Computed values

| compound | symmetry | system | method | m_e* [m₀] |
|---|---|---|---|---|
| SnGe₆SeTe₆ | Cm | +4.5% uniaxial deformation along [100], cell otherwise fixed | GGA-PBE | 0.23 |
| ordered Sn₀.₁₂₅Si₀.₈₇₅C | Pm | [010]–[100] shear strain: +3% | LDA | 0.34 |